DFT results

When tetragonal Ba2HfO6Zr [No. 123] is calculated with SCAN, the mean electron effective mass is 0.52 electron masses.